DFT results

formula	space group	system	theory	remark	result	experiment
tetragonal MnPt₉Sn₂	P4/mmm	V_Sn⁰ defect, 24-atom supercell	r2SCAN	-	average outward breathing displacement of the defect's nearest neighbours -0.050 angstrom; maximum host-atom displacement Δr_max 0.117 angstrom	-
trigonal Co₂La₆Pd	P-31m	-	PET-OMat-S (machine-learned potential)	-	GH 8.33 GPa; isotropic Young's modulus in the Voigt–Reuss–Hill (VRH) scheme 22.18 GPa; elastic stiffness c11 43.12 GPa; elastic stiffness c12 19.53 GPa; elastic stiffness c13 12.57 GPa; elastic stiffness c33 28.11 GPa	-
trigonal AsGa₃In₃P₅	P3m1	P_Ga⁰ defect (site 2 of 3), 36-atom supercell	r2SCAN	-	theoretical energy separation between the highest filled and lowest empty states 0.121 eV	-
triclinic Br₂N₃S₂V	P-1	Vac_S⁰ defect (site 1 of 2), 32-atom supercell	HSE06+D3(BJ)	doubtful: differences from other cells or methods may come from unequal k-meshes, smearings or other settings	maximum local spin moment 1.473 μB	-
monoclinic BGaNP	C2/m	freestanding sheet, 3-layer-thick film	HISS+SOC	doubtful: the k-points may have missed a band edge, or a crossing of bands	E_vac − E_VBM 6.2 eV	-
monoclinic AgFe₂Pd₈(100) slab	C2/m	19.8 Å slab	r2SCAN	-	average DOS within approximately ±0.2 eV of the Fermi level 0.567 states/eV per atom; electron spin polarization in an energy window around EF -53.69 %	-
orthorhombic NSnTi₃	Cmcm	V_Sn⁰ defect, 30-atom cell, chemical potentials of the pure elements	WC	doubtful: it includes the strain energy of another functional's geometry	formation enthalpy 3.1 eV	-
tetragonal Ag₃Zr₂(110) slab	I4/mmm	7.1 Å slab	PBEsol	-	vacuum work function 4.1 eV	-
tetragonal Ni₄Sb₃SnSr₂	P-4m2	Sn_Ni⁰ defect (site 1 of 3), 30-atom cell, chemical potentials of the pure elements	LDA	doubtful: it includes the strain energy of another functional's geometry	formation enthalpy 0.9 eV	-
monoclinic Ge₃Mo₄V	C2/c	Vac_Ge⁰ defect (next to 2 Ge and 8 Mo), 32-atom cell, chemical potentials of the pure elements	BEEF-vdW	doubtful: it includes the strain energy of another functional's geometry	formation enthalpy 0.6 eV	-
Ag2InSnTe4	I-42m	Ti substituting for Sn, 1 in 4	r2SCAN	doubtful	ΔE_sub -1.3 eV	-
tetragonal Ir₂PdTi₃	P4/mmm	Pd_Ir⁰ defect, 24-atom cell, chemical potentials of the pure elements	SCAN	doubtful: it includes the strain energy of another functional's geometry	formation enthalpy 1.0 eV	-
rhombohedral HfMgO₆V₂	R3	Sb_Hf defect, 1/4 substitution	r2SCAN	-	cell spin magnetic moment 17 μB; maximum local spin moment 2.022 μB	-
L12 AuCu3	Pm-3m	Ge substituting for Au, 1 in 8	r2SCAN	-	ΔE_sub 0.4 eV	-
tetragonal Ca₂Ge₃Ir₄Zn	P-4m2	Ge_Ir⁰ defect (site 2 of 3), 30-atom cell, chemical potentials of the pure elements	HSE06	doubtful: it includes the strain energy of another functional's geometry	formation enthalpy 2.5 eV	-
monoclinic BS₅Y₆	C2/m	Sᵢ⁰ defect, 36-atom supercell	r2SCAN	-	average DOS within approximately ±0.4 eV of the Fermi level 0.319 states/eV per atom	-
Ti5TaIn4	P4/mmm	neutral C interstitial, 40-atom cell	optPBE-vdW	-	average DOS within approximately ±0.4 eV of the Fermi level 0.927 states/eV per atom	-
tetragonal Cu₂GaMnSe₄	I-42m	V_Ga⁰ defect, 32-atom cell, chemical potentials of the pure elements	PET-OMat-S (machine-learned potential)	-	formation enthalpy 2.3 eV	-
cubic CoPt₃	Pm-3m	Rh_Co defect, 1/8 substitution	SevenNet-l3i5 (machine-learned potential)	-	ΔE_sub 0.2 eV	-
Zr2TiS6	-	neutral S vacancy (next to 1 Ti and 2 Zr) in a sheet, 27-atom cell	HSE06	-	EA 5.0 eV	-
trigonal Br₂I₄Sn₃	P-3m1	V_I⁰ defect (site 2 of 2), 36-atom supercell	rVV10	doubtful: the moment doesn't fit the electron count, so bands are partly filled on this k-mesh	cell spin magnetic moment 0.556 μB; maximum local spin moment 0.070 μB	-
orthorhombic InNbO₄	Pnc2	Si_In defect, 1/4 substitution	r2SCAN	-	cell length a 5.098 angstrom; b 4.746 angstrom; unit-cell parameter c 5.653 angstrom; average distance from the dopant site to its 6 nearest neighbors 1.834 angstrom; relative variation of the volume per atom -6.277 %	-
VIr8Ni2	C2/m	(100) surface, 13.0 Å film	HSE06	-	vacuum work function 4.8 eV	-
willemite-type GeO₄Zn₂	-	V_Ge⁰ defect, 42-atom supercell	r2SCAN+D3(BJ)	-	theoretical largest energy gap near the Fermi level 1.039 eV; theoretical energy separation between the highest filled and lowest empty states 1.039 eV	undoped GeO4Zn2 (R-3): band gap 4.68 eV
Ca2AgIn8	P4/mmm	-	HSE12	-	average DOS within approximately ±0.4 eV of the Fermi level 0.353 states/eV per atom	-
orthorhombic Hf₂N(010) slab	Pnnm	5.4 Å slab	r2SCAN+D3(BJ)+SOC	doubtful: it includes the strain energy of another functional's geometry	surface energy 2.9 J/m^2	-
rhombohedral CuFeSb	R3m	Mn_Cu defect (8-fold site), 1/8 substitution	PBEsol	-	average DOS within approximately ±0.4 eV of the Fermi level 0.641 states/eV per atom; electron spin polarization in an energy window around EF -17.50 %; cell spin magnetic moment 19.81 μB; maximum local spin moment 3.044 μB	-
tetragonal La₃Zn₂(001) slab	I4/mmm	9.5 Å slab	vdW-DF3-opt2	-	surface energy 0.8 J/m^2	-
L12 Fe₃Ga(311) slab	Pm-3m	4.3 Å slab	r2SCAN	-	surface energy 2.1 J/m^2	-
monoclinic Al₃Sc₅	C2/m	Ga_Al defect (next to 12 Sc), 1/12 substitution	PBEsol	doubtful: it relaxed to a cell whose proportions differ from the given one's by over 8%	average DOS within approximately ±0.4 eV of the Fermi level 1.039 states/eV per atom	-
La3Pt7Ag2	C2/m	neutral La vacancy (20-fold site), 36-atom cell	r2SCAN	-	average outward breathing displacement of the defect's nearest neighbours -0.050 angstrom; maximum host-atom displacement Δr_max 0.490 angstrom	-
NbTa₆	-	(100)-oriented film, approximately 10 Å thick, {210} in cubic notation, with hafnium replacing the outermost tantalum	PBEsol	-	average distance from each atom to its closest neighbor 2.783 angstrom; out-of-plane distance between the outermost atoms 9.293 angstrom; nearest-neighbour separation between a substitutional atom and the host film 2.766 angstrom	-